Calculated properties

compound	case	functional	remark	reaction energy E_rxn, non-interacting separate adsorbates [eV]
*HCOOH → *HCOO + *H on C2H5*-precovered Ru(10-15), 5.9 C2H5* nm⁻²	in-plane cell area 1.35 nm²	rev-vdW-DF2	not checked against measurements; the layer rearranges into a higher form than its reference, and a lower one may exist; the layer rearranges into a lower form than its reference; the layer has a lower arrangement that the search missed; the search may have missed a lower arrangement of the layer	-1.17